Calculated properties

According to r2SCAN+SOC, holes in SrHg2Sn2 (C2/m) (remark: The undoped crystal's own electrons and holes change the coefficient by 10 μV/K or more up to 10²¹ per cm³ at 300 K, up to 10²¹ at 600 K and up to 10²¹ at 900 K, and the second set's often at heavier doping and lower temperature too. Those values, of which some even have their sign reversed, hang on the overlap, and on giving electrons and holes the same relaxation time. r2SCAN can close a real gap) has a Seebeck coefficient at 300 K and a carrier concentration of 1e+18 cm⁻³ of -3 μV K⁻¹, a Seebeck coefficient at 300 K and a carrier concentration of 1e+19 cm⁻³ of -3 μV K⁻¹, a Seebeck coefficient at 300 K and a carrier concentration of 1e+20 cm⁻³ of -4 μV K⁻¹ and a Seebeck coefficient at 300 K and a carrier concentration of 1e+21 cm⁻³ of -7 μV K⁻¹. At the r2SCAN+rVV10 level, Sc2VTe4 (Cm) shows a r.m.s. amplitude of vibration of scandium parallel to the a axis at 298 K of 0.094 Å, a r.m.s. amplitude of vibration of scandium parallel to the b axis at 298 K of 0.097 Å, a r.m.s. amplitude of thermal vibration of Sc along the c-axis at T = 298 K of 0.100 Å, a r.m.s. amplitude of vibration of vanadium parallel to the a axis at 298 K of 0.097 Å, a r.m.s. amplitude of vibration of vanadium parallel to the b axis at 298 K of 0.101 Å and a r.m.s. amplitude of thermal vibration of V along the c-axis at T = 298 K of 0.097 Å. At the r²SCAN level, orthorhombic Dy2TiO5 (remark: without LO-TO splitting) shows a maximum zone-center phonon frequency (no LO-TO splitting) of 862 cm⁻¹. In the lab, Y5Si3 (P63/mcm) shows a density of 4.56 g/cm³ (X-ray). According to r²SCAN, Y5Si3 (P63/mcm) has a ZPE-induced relative change in equilibrium volume of 0.37 % of volume, a 300 K volume of 24.99 Å³/atom, a crystal density (300 K) of 4.39 g/cc, a static bulk modulus B0 of 74 GPa, a bulk modulus (0 K) of 73 GPa and a bulk modulus (300 K) of 72 GPa. At the HSE06+SOC level, conduction-band electrons in calcium metagermanate perovskite (Pnma, No. 62) shows a (S²σ/τ)_max at T = 300 K of 2.8 ×10¹⁰ W/(m K² s), a (S²σ/τ)_max at T = 600 K of 7.9 ×10¹⁰ W/(m K² s) and a (S²σ/τ)_max at T = 900 K of 14 ×10¹⁰ W/(m K² s). At the r²SCAN level, YAlO3 (Imma) shows a highest LO frequency of the IR-active modes of 803 cm⁻¹. According to r2SCAN+rVV10 and r2SCAN, C4H6FKN2O6S (P-1, No. 2) has a Fröhlich α (holes) of 12.5 and a ⟨ħω_LO⟩ of 44 meV. According to r2SCAN+SOC, cobalt diarsenide (Pnnm, No. 58) (remark: The undoped crystal's own electrons and holes change the coefficient by 10 μV/K or more up to 10²¹ per cm³ at 300 K, up to 10²¹ at 600 K and up to 10²¹ at 900 K, and the second set's often at heavier doping and lower temperature too. Those values, of which some even have their sign reversed, hang on the overlap, and on giving electrons and holes the same relaxation time. r2SCAN can close a real gap. HSE06 gives these bands no gap) has a Seebeck coefficient at zero doping and 300 K with 1/τ(E) ∝ DOS(E) of -18 μV K⁻¹, a Seebeck coefficient at zero doping and 600 K with 1/τ(E) ∝ DOS(E) of -34 μV K⁻¹ and a Seebeck coefficient at zero doping and 900 K with 1/τ(E) ∝ DOS(E) of -49 μV K⁻¹. At the r²SCAN level, MgIrF6 (R-3, No. 148) shows a percent expansion of the a axis for 1% volume expansion of 0.52 and a percentage change in lattice constant c for a volume change of 1% of -0.03. At the r²SCAN level, AlB2-type VB2 (P6/mmm) (remark: without LO-TO splitting) shows a maximum zone-center phonon frequency (no LO-TO splitting) of 931 cm⁻¹. At the HSE06+SOC level, conduction-band electrons in W2Se3S (P-6m2, No. 187) shows a Seebeck coefficient at 600 K and a carrier concentration of 1e+18 cm⁻³ of -488 μV K⁻¹, a Seebeck coefficient at 600 K and a carrier concentration of 1e+19 cm⁻³ of -291 μV K⁻¹ and a Seebeck coefficient at 600 K and a carrier concentration of 1e+20 cm⁻³ of -104 μV K⁻¹. At the r²SCAN level, SrCrTeO6 (P312, No. 149) shows an average phonon frequency of the Sr atoms of 124 cm⁻¹, an average phonon frequency of the Cr atoms of 339 cm⁻¹, an average phonon frequency of the Te atoms of 245 cm⁻¹ and an average phonon frequency of the O atoms of 459 cm⁻¹.